crystal, case, method, remark, C_Q (e²qQ/h) of ¹⁷O [MHz], asymmetry parameter η of the electric field gradient tensor
"InGaZnO4 (amorphous, low density, 5.53 g/cm³)", "O atom (bonded to 1 In, 1 Ga and 1 Zn; 3.86 Å from the defect) at an O vacancy (charge 0; the missing O was bonded to 1 In and 2 Ga; nearest metals Ga at 1.5 Å, In at 1.7 Å, Ga at 2.5 Å, Zn at 3.3 Å and In at 3.4 Å)", r²SCAN, such values missed their lab check; a learned potential made the glass, 5.10, 0.51